Simulation summary

crystal	case	functional	remark	result
bare AlN(10-10)	surface N atom (bonded to 2 Al, and to Mo of the adsorbate; 0.2 Å above the adsorbate-free surface's top heavy atom) beside reacted MoF6 (split into F4Mo (on Al and N) and 2 × F (on Al)), coverage 1.08 per nm²	r2SCAN ΔSCF on r2SCAN+rVV10 geometries	its lab check passed, but had no case like this; other products may be lower; less sure, as electrons probably drifted into a level that the hole pulls down	N 1s BE (vs. E_vac of the adsorbate-free surface, one-point calibration to experiment) 402.94 eV; N 1s relative binding energy (substrate line set to zero) 1.83 eV; final-state component of the N 1s CLS (referenced to the substrate line) -0.73 eV
monoclinic HfO₂(001) after amination, with bridge-bonded NH₂ at 3.8 nm⁻² and bridge-bonded OH at 3.8 nm⁻²	surface N atom (bonded to 3 H and Hf; donating an H bond to O; 0.9 Å above the adsorbate-free surface's top heavy atom) beside reacted HCOOH (split into CHO2 (on Hf) and H (on N)), coverage 0.95 per nm²	PBEsol ΔSCF on r2SCAN+rVV10 geometries	its lab check passed, but had no case like this; the surface is metastable, as it has a lower form; other products may be lower	N 1s BE (vs. E_vac of the adsorbate-free surface, one-point calibration to experiment) 405.05 eV
clean TiN(100) surface	surface N atom (bonded to 5 Ti, and to Si of the adsorbate; level with the adsorbate-free surface's top heavy atom) beside intact adsorbed SiH2, coverage 0.86 per nm²	PBEsol ΔSCF on r2SCAN+rVV10 geometries	its lab check passed, but had no case like this	N 1s core-level binding energy (CLBE, Fermi-level reference, aligned to one measured peak) 397.70 eV; N 1s relative binding energy (substrate line set to zero) 0.26 eV
adsorbate-free β-Si₃N₄(0001)	surface N atom (bonded to 2 Si, and to Ru of the adsorbate; 0.2 Å below the adsorbate-free surface's top heavy atom) beside intact adsorbed RuCp2, coverage 0.67 per nm²	r2SCAN ΔSCF on r2SCAN+rVV10 geometries	its lab check passed, but had no case like this; the surface is metastable, as it has a lower form; partly dissociated, with a bond stretched by over 18%	N 1s BE (vs. E_vac of the adsorbate-free surface, one-point calibration to experiment) 402.70 eV; N 1s relative binding energy (substrate line set to zero) 0.06 eV; initial-state N 1s chemical shift referenced to the substrate signal 0.59 eV; final-state component of the N 1s CLS (referenced to the substrate line) -0.53 eV
clean (010) face of orthorhombic NiSi (Pnma, shortest axis b)	N atom (bonded to C and W, and to Si of the surface) of intact adsorbed W(NtBu)2(NMe2)2, coverage 0.44 per nm²	PBEsol ΔSCF on r2SCAN+rVV10 geometries	its lab check passed, but had no case like this; the thin slab distorts; the surface is metastable, as it has a lower form; partly dissociated, with a bond stretched by over 18%	N 1s core-level binding energy (CLBE, Fermi-level reference, aligned to one measured peak) 397.64 eV
hydroxyl-terminated wurtzite ZnO(0001) with bridging OH at a surface density of 5.6 nm⁻²	N atom (in C2H7InNO; bonded to 2 C and In, and to Zn of the surface) of the adsorbed product of the step O-In(NMe2)2* + H2O → O-In(NMe2)(OH)* + HNMe2 (earlier: In(NMe2)3 monomer binds at O-H and loses NMe2 as HNMe2), coverage 0.92 per nm²	r2SCAN ΔSCF on r2SCAN+rVV10 geometries	its lab check passed, but had no case like this; the slab has an unscreened polarization field; the slab's own field lowers the top's lines by roughly 0.2 eV against the substrate's; the product may have lower forms	N 1s BE (vs. E_vac of the adsorbate-free surface, one-point calibration to experiment) 401.60 eV
Si(100)-(2×1), with one NH2 and one H on each dimer, and every NH2 on the same side of the row	surface N atom (bonded to 2 H and Si, and to Cl of the adsorbate; donating an H bond to N; level with the adsorbate-free surface's top heavy atom) beside intact adsorbed ClF3, coverage 0.85 per nm²	PBEsol ΔSCF on r2SCAN+rVV10 geometries	at best metastable, as a reacted form is lower	N 1s BE (vs. E_vac of the adsorbate-free surface, one-point calibration to experiment) 403.72 eV
bare Ge(100) p(2×2) surface with tilted dimers	N atom (in C6H18N3Ti; bonded to 2 C and Ti, and to Ge of the surface) of the adsorbed product of the step Ti(NMe2)4 → Ti(NMe2)3* + NMe2*, coverage 0.78 per nm²	r2SCAN ΔSCF on r2SCAN+rVV10 geometries	its lab check passed, but had no case like this; the product may have lower forms	N 1s BE (vs. E_vac of the adsorbate-free surface, one-point calibration to experiment) 403.88 eV
bare Cu(111) surface	N atom (bonded to 2 C and Si) of intact adsorbed (di-sec-butylamino)silane, coverage 1.14 per nm²	RPBE ΔSCF on r2SCAN+rVV10 geometries	its lab check passed, but had no case like this	N 1s core-level binding energy (CLBE, Fermi-level reference, aligned to one measured peak) 398.15 eV
θ-TaN(0001), with a full layer of NH in the places of the next N	N atom (in Cl3H2NTa; bonded to 2 H and Ta; accepting an H bond from N) of the adsorbed product of the step N-TaCl4* + NH2 → N-TaCl3(NH2)* + Cl (earlier: TaCl5 binds at N-H and loses Cl as HCl), coverage 1.12 per nm²	r2SCAN ΔSCF on r2SCAN+rVV10 geometries	its lab check passed, but had no case like this; an idealized termination; the slab is probably too thin, so it may be 0.4 eV off; the product may have lower forms	N 1s core-level binding energy (CLBE, Fermi-level reference, aligned to one measured peak) 397.92 eV; N 1s relative binding energy (substrate line set to zero) 0.02 eV; initial-state N 1s chemical shift referenced to the substrate signal -1.24 eV; final-state component of the N 1s CLS (referenced to the substrate line) 1.26 eV